Calculated properties

Task: estimate the rSCAN result for VAu (space group P4/mmm, #123) (+1.5% uniaxial strain along [001]).
Answer: density of states within about 0.2 eV of the Fermi level 1.174 states/eV per atom and mean Fermi velocity 3.582 10⁵ m/s

Task: estimate the r2SCAN result for Lu₂TeS (space group R3̄m, #166).
Answer: density of states within about 0.2 eV of the Fermi level 0.321 states/eV per atom and mean Fermi velocity 3.890 10⁵ m/s

Q: What does LDA give for Nb₅Cr (space group P4/mmm, #123)?
A: The density of states within about 0.2 eV of the Fermi level is 1.329 states/eV per atom.

Q: What does HSE06 give for Hg₇Al (space group Fm3̄m, #225) (on the lattice of Au7Al) (remark: doubtful)?
A: The density of states within about 0.2 eV of the Fermi level is 0.258 states/eV per atom.

Task: estimate the rVV10+U result for Rb₂WBr₆ (space group Fm3̄m, #225).
Answer: density of states within about 0.2 eV of the Fermi level 1.136 states/eV per atom

Q: What does r2SCAN give for Sc₄CGa₂ (space group I4/mmm, #139)?
A: The density of states within about 0.2 eV of the Fermi level is 0.464 states/eV per atom, the elastic constant C11 is 185.6 GPa, the elastic constant C12 is 12.29 GPa, the elastic constant C13 is 56.19 GPa, the elastic constant C33 is 118.3 GPa and the elastic constant C44 is -7.05 GPa.

Task: estimate the MS1 result for AgPd2Sn4 (space group R-3m) (remark: doubtful).
Answer: density of states within about 0.2 eV of the Fermi level 0.347 states/eV per atom

Q: What does optPBE-vdW give for BaMgAg₅P₂ (space group P4/mmm, #123) (remark: doubtful)?
A: The density of states within about 0.2 eV of the Fermi level is 0.278 states/eV per atom.

Task: estimate the PBEsol result for RhCo₃Ni₂ (space group Amm2, #38) (+2.4% biaxial strain in the (001) plane, other dimensions held).
Answer: density of states within about 0.2 eV of the Fermi level 0.922 states/eV per atom, spin polarisation near the Fermi level -62.39 %, largest spin moment on one atom 1.827 μB, energy relative to the unstrained cell 19.65 meV/atom and mean in-plane stress, positive in tension 11.58 GPa

Task: estimate the PBEsol result for BaSrAu₃ (space group Amm2, #38) (at 2 GPa).
Answer: density of states within about 0.2 eV of the Fermi level 0.453 states/eV per atom

Q: What does PBEsol give for CsCl-type LaSb?
A: The density of states within about 0.2 eV of the Fermi level is 0.859 states/eV per atom and the mean Fermi velocity is 3.537 10⁵ m/s.

Q: What does r2SCAN give for Lu₂Cr₂C₃ (space group C2/m, #12) (remark: doubtful: the average over energy may be far from the value at the Fermi level itself, and can even change the other way)?
A: The density of states within about 0.2 eV of the Fermi level is 0.556 states/eV per atom.

Q: What does optB88-vdW give for Fe₄NiGa₂ (space group R3̄m, #166) (-0.75% biaxial strain in the (0001) plane)?
A: The density of states within about 0.2 eV of the Fermi level is 0.440 states/eV per atom, the spin polarisation near the Fermi level is 13.09 % and the largest spin moment on one atom is 2.161 μB.

Q: What does r2SCAN give for FeCo₂Pt₄Ni (space group P2/m, #10)?
A: The density of states within about 0.2 eV of the Fermi level is 0.760 states/eV per atom, the spin polarisation near the Fermi level is -61.81 % and the largest spin moment on one atom is 3.251 μB.

Task: estimate the TASK result for FeZnPb2O6 (space group R3).
Answer: density of states within about 0.2 eV of the Fermi level 0.180 states/eV per atom, spin polarisation near the Fermi level -84.60 % and largest spin moment on one atom 4.146 μB

Task: estimate the HSE06 result for La₅CoSn (space group P4/mmm, #123) (-3.6% biaxial strain in the (001) plane, other dimensions held).
Answer: density of states within about 0.2 eV of the Fermi level 0.752 states/eV per atom